With HSE06, we obtain for Tl3OCl (space group P63/mmc) a total magnetic moment per atom of 0.0 Bohr magnetons per atom. Calculations on Sc3RuC4 (space group Immm) with LDA yield a total magnetic moment per atom of 0.0 Bohr magnetons per atom.